tetragonal CoLaAs2 (P4/nmm, No. 129)
functional: PBEsol
bulk modulus: 97 GPa

rhombohedral Rh4As4Te3Se (R3, No. 146)
functional: PBEsol
bulk modulus: 140 GPa

monoclinic SnZnCs2Te3Se (Cm, No. 8)
functional: HSE06
bulk modulus: 16 GPa

orthorhombic Ir5V3 (Amm2, No. 38)
functional: r²SCAN
bulk modulus: 319 GPa

monoclinic Zn6AuAgIr (Cm, No. 8)
functional: SevenNet-l3i5 (machine-learned potential)
bulk modulus: 116 GPa

tetragonal Ga7MgBa2 (P-4m2, No. 115)
functional: HSE06
bulk modulus: 48 GPa

rhombohedral BiAg3Ca4 (R-3m, No. 166)
functional: HISS
bulk modulus: 33 GPa

monoclinic Ca4Sr3Ba2 (C2/m, No. 12)
functional: MACE-MPA-0 (machine-learned potential)
bulk modulus: 13 GPa

Ca5Zn4Ge (P4/mmm)
functional: PBEsol
bulk modulus: 40 GPa

Mo3Se4Te2 (Cm)
functional: rVV10
bulk modulus: 46 GPa

tetragonal Ru2ZrSiGe (I4mm, No. 107)
functional: MACE-MPA-0 (machine-learned potential)
bulk modulus: 155 GPa

triclinic Os2W5CrS8 (P1, No. 1)
functional: r²SCAN
bulk modulus: 150 GPa

Rb2PdH2 (I4/mmm)
functional: HSE06
bulk modulus: 15 GPa

tetragonal HgCdMg2Se4 (I-42m, No. 121)
functional: BEEF-vdW
bulk modulus: 42 GPa

Cu2AlGaO4 (Imm2)
functional: SevenNet-l3i5 (machine-learned potential)
bulk modulus: 159 GPa

trigonal Zn5HgSe2Te4 (P3, No. 143)
functional: MACE-MPA-0+D3(BJ) (machine-learned potential)
bulk modulus: 51 GPa

monoclinic Ni2Co7Ir (C2/m, No. 12)
functional: MACE-MPA-0 (machine-learned potential)
bulk modulus: 217 GPa

La8AgSn2 (C2/m)
functional: PET-MAD-S 1.6 (machine-learned potential)
remark: doubtful: it relaxed to a cell whose proportions differ from the given one's by over 8%
bulk modulus: 40 GPa

trigonal LaH2I (P-3m1, No. 164)
functional: rVV10
bulk modulus: 35 GPa

Cu2AgNi3O6 (C2/m)
functional: CHGNet 0.3.0 (machine-learned potential)
bulk modulus: 103 GPa

orthorhombic Zr4N4BrClI2 (Fmm2, No. 42)
functional: MACE-MPA-0+D3(BJ) (machine-learned potential)
bulk modulus: 46 GPa

rhombohedral V2TiC2 (R-3m, No. 166)
functional: MACE-MPA-0 (machine-learned potential)
bulk modulus: 263 GPa

Zr4AlIn (Amm2)
functional: MACE-MPA-0 (machine-learned potential)
bulk modulus: 103 GPa

tetragonal RhRuTaGe (I-4m2, No. 119)
functional: PBEsol
bulk modulus: 257 GPa